Simulation summary

With PBEsol, we obtain for CdHfTiO5 (space group Cmc21) (remark: doubtful) a hole effective mass m_h* harmonically averaged over directions of 5.292 m0.
Calculations on YSc6InN8 (space group P4/mmm) with CAM-B3LYP yield a calculated largest energy gap near the Fermi level of 4.203 eV and a calculated electronic gap between occupied and empty levels of 4.203 eV.
Calculations on an In atom occupying a Ge lattice site in ZnGeAs2 (space group #115) (1 in 8) with HSE06 (remark: doubtful) yield an average DOS within approximately ±0.4 eV of the Fermi level of 0.186 states/eV per atom.
Calculations on a neutral N interstitial in La2Ag2SiSn (space group P3m1) (24-atom cell) with HSE06 yield an average DOS within approximately ±0.4 eV of the Fermi level of 0.233 states/eV per atom.
With HSE06+D3(BJ), we obtain for Hf2Ti2S5Se3 (space group #6) a calculated largest energy gap near the Fermi level of 0.600 eV and a calculated electronic gap between occupied and empty levels of 0.600 eV.
Calculations on the (100) surface of Y2Cu2O5 (space group C2/m) (17.2 Å film) with r2SCAN yield an average DOS within approximately ±0.2 eV of the Fermi level of 0.289 states/eV per atom.
With HSE06, we obtain for a (010) slab of LaCrS3 (space group #62) (3.8 Å film) a conduction band minimum below the vacuum level of 4.78 eV.
With MS-B86bl, we obtain for an Au atom occupying a Co lattice site in TiCoNiAl (space group #216) (1 in 8) (remark: doubtful: it includes the strain energy of another functional's geometry) a substitution energy of 0.31 eV.
Calculations on the (110) surface of Zr4TiC5 (space group I4/mmm) (9.2 Å film) with r2SCAN yield a work function φ of 3.96 eV.
With HSEsol, we obtain for the (100) surface of VPtB (space group Cmcm) (9.3 Å film) (remark: doubtful: it includes the strain energy of another functional's geometry) a surface energy σ of 3.24 J/m2.
With r2SCAN+rVV10+SOC, we obtain for a sheet of BiIn3Sb2Te9 (space group Cm) (1 layer) (remark: doubtful) a conduction band minimum below the vacuum level of 4.83 eV.
With rSCAN, we obtain for the (11-20) surface of Pb4SnS4Te (space group R3m) (8.5 Å film) (remark: doubtful: the cells may differ in a second way, such as a distortion that only some of them made, so their differences needn't come from the stated change) a conduction band minimum below the vacuum level of 3.28 eV.